monoclinic Au2ScRuO6 (Pc)
functional: r2SCAN
largest atomic moment: 1.39 μB
magnetisation: 0.00 T
size of the spin polarisation at Fermi level: 33 %
lead of parallel spins over the best other order: -117 meV per magnetic atom

trigonal Li4O (P-3m1)
functional: r2SCAN
volume: 13.7 Å³ per atom

rhombohedral GaVO3 (R3c)
functional: r2SCAN+U
largest atomic moment: 1.56 μB
magnetisation: 0.47 T
lead of parallel spins over the best other order: 6 meV per magnetic atom

triclinic MoAu5P4 (P-1)
functional: r2SCAN+rVV10
density: 11.79 g/cm³
energy above competing phases: 63 meV/atom
cohesive energy: 4.08 eV/atom
states at Fermi level: 0.22 per eV per atom

tetragonal Fe7Co8Sn (I4/mmm)
functional: r2SCAN
density: 8.55 g/cm³
energy above competing phases: 27 meV/atom
cohesive energy: 4.77 eV/atom
states at Fermi level: 0.30 per eV per atom

tetragonal Ti4CrAl3 (P4/mmm)
functional: r2SCAN
volume: 16.2 Å³ per atom

monoclinic Zr3NbMo4N8 (Pm)
functional: r2SCAN
bulk modulus: 302 GPa

orthorhombic Be4SiO3N2 (Cmc2_1)
functional: AFQMC on cohesion (against r2SCAN)
correction by AFQMC to the cohesive energy: -0.07 eV per atom

rhombohedral Li2MnNb2O5 (R3m)
functional: HSE06
energy of formation: -2.32 eV per atom

Fe2Co4AlGe (Amm2)
functional: r2SCAN
energy of formation: -0.29 eV per atom

orthorhombic Na2BeS2 (Ibam)
functional: r2SCAN+rVV10
net moment: 0.00 μB per atom

monoclinic PbBiFeMoO6F(20-1) surface (Cc)
functional: r2SCAN+rVV10
surface energy: 0.37 J/m²

Sc3B4C (C2/m), temperature: 2400
functional: PET-OMat, by classical dynamics at 300 K
linear thermal expansion at 300 K in dynamics under a universal potential: 10.1 10⁻⁶/K

tetragonal MnFeAl4 (P4/mmm), without spin polarization
functional: r2SCAN
theoretical band gap: 0.00 eV

orthorhombic Sr3CoNbN4 (Pnna)
functional: r2SCAN
remark: the magnetic order is undecided
net moment: 0.00 μB per atom

MoNi4P (P21/m)
functional: r2SCAN
volume: 11.3 Å³ per atom

tetragonal La2NbAg (P4/nmm)
functional: r2SCAN
theoretical band gap: 0.00 eV

TiMoCo2Ge2 (P-42c), (112) surface, no spin
functional: r2SCAN+rVV10
remark: may be polar
surface energy: 2.60 J/m²

tetragonal CoPd3S4 (P4_2/m)
functional: PBEsol
density: 6.54 g/cm³
energy above competing phases: 126 meV/atom
states at Fermi level: 0.61 per eV per atom

monoclinic W2Si2O7 (C2/m)
functional: r2SCAN+U
theoretical least direct gap: 3.16 eV

BiMnRhSe4 (Pnma)
functional: r2SCAN+rVV10
theoretical band gap: 0.36 eV

orthorhombic TiCuSi(210) surface (Pnma)
functional: r2SCAN
work function: 4.58 eV

cubic MoO2 (Fm-3m)
functional: r2SCAN+U
density: 7.06 g/cm³
observed: MoO2 (monoclinic (distorted rutile), P21/c): density 6.5 g/cm³

trigonal Sr3Ti2TcO9 (P-3m1)
functional: r2SCAN+U
volume: 12.1 Å³ per atom